compound  case  theory  remark  result
pristine (111) facet of Cu  ordered monolayer of the amine C4H11N (R-NH2 → RNH2*, R = butyl)  BEEF-vdW on rev-vdW-DF2 geometries  not checked against measurements; a small difference, which magnifies errors; at one density or more, not every molecule is bonded to the surface  energy change per molecule added on taking the packing density from 4.55 to 5.21 per nm² (negative if energy is released) -0.8 eV
clean amorphous HfO2  inhibitor layer of aniline (bound by aniline → C6H6N* + H*), A = 1.19 nm² per cell  HSE06-D3(BJ)//r²SCAN+rVV10  r2SCAN+rVV10 missed its lab check on layers' densities and losses; one patch of a glass that a learned potential made  reaction energy per additional molecule on increasing the coverage from 0 to 0.8 nm⁻² -2.17 eV; reaction energy per additional molecule on increasing the coverage from 0.8 to 1.7 nm⁻² -2.25 eV; reaction energy per additional molecule on increasing the coverage from 1.7 to 2.5 nm⁻² -1.04 eV
a-SiO2 (4.1 OH/nm²)  inhibitor layer of benzaldehyde (bound by benzaldehyde + H* → C7H7O*), A = 1.45 nm² per cell  ωB97M-V//r²SCAN+rVV10  r2SCAN+rVV10 missed its lab check on layers' densities and losses; one patch of a glass that a learned potential made; the slab has a lower form; this layer may not form  reaction energy per additional molecule on increasing the coverage from 0 to 0.7 nm⁻² -1.03 eV; reaction energy per additional molecule on increasing the coverage from 0.7 to 1.4 nm⁻² -0.57 eV; reaction energy per additional molecule on increasing the coverage from 1.4 to 2.1 nm⁻² -0.56 eV; reaction energy per additional molecule on increasing the coverage from 2.1 to 2.8 nm⁻² -0.82 eV; reaction energy per additional molecule on increasing the coverage from 2.8 to 3.4 nm⁻² -0.62 eV; reaction energy per additional molecule on increasing the coverage from 3.4 to 4.1 nm⁻² 0.34 eV
bare TiSi2 (C54) (001)  inhibitor layer of 3-hexyne (bound by hexyne → C6H9* + H*), A = 1.57 nm² per cell  r²SCAN+rVV10  this method missed its lab check on layers' densities and losses; the slab has a lower form  reaction energy per additional molecule on increasing the coverage from 0 to 0.6 nm⁻² -2.65 eV; reaction energy per additional molecule on increasing the coverage from 0.6 to 1.3 nm⁻² -2.40 eV; reaction energy per additional molecule on increasing the coverage from 1.3 to 1.9 nm⁻² -2.23 eV; reaction energy per additional molecule on increasing the coverage from 1.9 to 2.6 nm⁻² -2.23 eV; reaction energy per additional molecule on increasing the coverage from 2.6 to 3.2 nm⁻² -0.39 eV